Computed values

formula & case & theory & integrated spin density summed over all Ga sites [electrons] & integrated spin density summed over all Mo sites [electrons] & integrated spin density summed over all N sites [electrons] \\
\hline
wurtzite gallium mononitride & Mo in an interstitial position, charge state +1, total spin 1/2, approximate point group C3v & PBEsol on HSE06 geometries & 0.07 & 0.72 & 0.21 \\